Calculated properties

With DFT-r2SCAN, we obtain for Mg2NiCu (P4/mmm) an absorptive part of the interband relative permittivity at 0.5 eV of 97, an absorptive part of the interband relative permittivity at 0.75 eV of 48, an absorptive part of the interband relative permittivity at 1 eV of 22, an absorptive part of the interband relative permittivity at 1.25 eV of 14, an absorptive part of the interband relative permittivity at 1.5 eV of 12 and an absorptive part of the interband relative permittivity at 2 eV of 14.
Calculations on InAuRuLa2 (P21/m) with DFT-r2SCAN yield an absorptive part of the interband relative permittivity at 3 eV of 14 and an absorptive part of the interband relative permittivity at 5 eV of 8.1.
With DFT-r2SCAN, we obtain for SnPd2Ca (R-3m) an absorptive part of the interband relative permittivity at 3 eV of 5.8 and an absorptive part of the interband relative permittivity at 5 eV of 6.3.
With DFT-r2SCAN, we obtain for PdTiSi (P21/m) an absorptive part of the interband relative permittivity at 0.5 eV of 33, an absorptive part of the interband relative permittivity at 0.75 eV of 29, an absorptive part of the interband relative permittivity at 1 eV of 29, an absorptive part of the interband relative permittivity at 1.25 eV of 33, an absorptive part of the interband relative permittivity at 1.5 eV of 32 and an absorptive part of the interband relative permittivity at 2 eV of 26.
Calculations on RhZrMg (P4/nmm) with DFT-r2SCAN yield an absorptive part of the interband relative permittivity at 3 eV of 17 and an absorptive part of the interband relative permittivity at 5 eV of 8.2.
With r2SCAN+rVV10, we obtain for La4SbSeS2 (P2/m) an absorptive part of the interband relative permittivity at 3 eV of 5.6 and an absorptive part of the interband relative permittivity at 5 eV of 6.0.
With r2SCAN+rVV10, we obtain for Bi4AuRh (P4/mmm) an absorptive part of the interband relative permittivity at 0.5 eV of 87, an absorptive part of the interband relative permittivity at 0.75 eV of 70, an absorptive part of the interband relative permittivity at 1 eV of 30, an absorptive part of the interband relative permittivity at 1.25 eV of 28, an absorptive part of the interband relative permittivity at 1.5 eV of 23 and an absorptive part of the interband relative permittivity at 2 eV of 24.
Calculations on Mn3Ir (P4/mmm) with DFT-r2SCAN yield an absorptive part of the interband relative permittivity at 3 eV of 19 and an absorptive part of the interband relative permittivity at 5 eV of 11.
Calculations on ZnPtCoTi (F-43m) with DFT-r2SCAN yield an absorptive part of the interband relative permittivity at 0.5 eV of 50, an absorptive part of the interband relative permittivity at 0.75 eV of 17, an absorptive part of the interband relative permittivity at 1 eV of 19, an absorptive part of the interband relative permittivity at 1.25 eV of 18, an absorptive part of the interband relative permittivity at 1.5 eV of 19 and an absorptive part of the interband relative permittivity at 2 eV of 26.
With DFT-r2SCAN, we obtain for SnAuDy (P63mc) an absorptive part of the interband relative permittivity at 3 eV of 14 and an absorptive part of the interband relative permittivity at 5 eV of 8.2.
With DFT-r2SCAN, we obtain for YIr3Cu2 (P6/mmm) an absorptive part of the interband relative permittivity at 3 eV of 15 and an absorptive part of the interband relative permittivity at 5 eV of 5.5.
Calculations on HfZr2C2 (C2/c) with DFT-r2SCAN yield an absorptive part of the interband relative permittivity at 0.5 eV of 22, an absorptive part of the interband relative permittivity at 0.75 eV of 16, an absorptive part of the interband relative permittivity at 1 eV of 15, an absorptive part of the interband relative permittivity at 1.25 eV of 15, an absorptive part of the interband relative permittivity at 1.5 eV of 14 and an absorptive part of the interband relative permittivity at 2 eV of 16.
With DFT-r2SCAN, we obtain for Sc6CSb2 (Fm-3m) an absorptive part of the interband relative permittivity at 0.5 eV of 76, an absorptive part of the interband relative permittivity at 0.75 eV of 39, an absorptive part of the interband relative permittivity at 1 eV of 25, an absorptive part of the interband relative permittivity at 1.25 eV of 17, an absorptive part of the interband relative permittivity at 1.5 eV of 13 and an absorptive part of the interband relative permittivity at 2 eV of 8.8.
Calculations on Sn3InIr4La2 (P-4m2) with DFT-r2SCAN yield an absorptive part of the interband relative permittivity at 0.5 eV of 37, an absorptive part of the interband relative permittivity at 0.75 eV of 42, an absorptive part of the interband relative permittivity at 1 eV of 30, an absorptive part of the interband relative permittivity at 1.25 eV of 26, an absorptive part of the interband relative permittivity at 1.5 eV of 20 and an absorptive part of the interband relative permittivity at 2 eV of 17.
With DFT-r2SCAN, we obtain for Al7Ga4Sr3 (C2/m) an absorptive part of the interband relative permittivity at 3 eV of 17 and an absorptive part of the interband relative permittivity at 5 eV of 4.3.
Calculations on SnRh2BaP (I4mm) with DFT-r2SCAN yield an absorptive part of the interband relative permittivity at 0.5 eV of 22, an absorptive part of the interband relative permittivity at 0.75 eV of 20, an absorptive part of the interband relative permittivity at 1 eV of 19, an absorptive part of the interband relative permittivity at 1.25 eV of 20, an absorptive part of the interband relative permittivity at 1.5 eV of 15 and an absorptive part of the interband relative permittivity at 2 eV of 16.